Calculations on Co2GeTe5 (P2/m) with r2SCAN+rVV10 yield an average volume per atom of 22.9 Å^3/atom.
With HSE06, we obtain for InCd2LiTe4 (I-42m) a theoretical E_gap of 1.95 eV.
With HSE06, we obtain for CuBa2Se3 (P2_1/c) a net magnetization of 0.00 Bohr magnetons per atom.
Calculations on the (001) surface of LiFeP2O7 (P-1) with r2SCAN yield an ionization potential (IP) of 7.03 eV.
Calculations on VSnGa2O4 (P-1) with r2SCAN+U+rVV10 yield a volumetric mass density of 5.94 g/cc, an energy relative to the most stable decomposition products of 63 meV per atom and a density of states at the Fermi energy of 0.07 per eV per atom.
Calculations on LiFeTe2 (P-3m1) (double counting: fixed, bands: pbesol, kelvin: 600) with PBEsol+DMFT at 600 K with a fixed double counting yield a minimum of the magnetic-ion character at the VBM and at the CBM (DMFT, 0 if gapless or if the gap is set by a wide band) of 0.00 % and a mean persistent Fe moment (DMFT) of 2.62 Bohr magnetons.
With r2SCAN+rVV10, we obtain for TaCO4 (P4_2/mnm) a volumetric mass density of 5.37 g/cc, an energy relative to the most stable decomposition products of 77 meV per atom and an atomization energy per atom of 6.84 eV atom⁻¹.
With BEEF-vdW, we obtain for VTc (Pm-3m) (compare: elements) a BEEF-vdW formation energy of -0.371 eV atom⁻¹ and a σ(ΔE_f) over the BEEF-vdW ensemble of 0.017 eV atom⁻¹.
Calculations on Li5Nb6O18 (P1) with r2SCAN yield a net moment per magnetic atom from an unconstrained noncollinear calculation of 1.00 Bohr magnetons.
Calculations on ZnS (P4_2/mnm) with r2SCAN+rVV10 yield a volumetric mass density of 3.98 g/cc and an atomization energy per atom of 3.29 eV atom⁻¹. Experiment gives ZnS (wurtzite, P63mc) a density of 4 g/cm³ (specific gravity). Experiment gives ZnS (β, F-43m) a cohesive energy of 3.17 eV per atom (298 K).
With r2SCAN+rVV10, we obtain for a Mg2SrO3(010) slab (Immm) an ionization potential (IP) of 4.45 eV.
Calculations on VAg2LiO4 (Pna2_1) with r2SCAN yield a theoretical minimum vertical gap between the valence and conduction bands of 1.97 eV.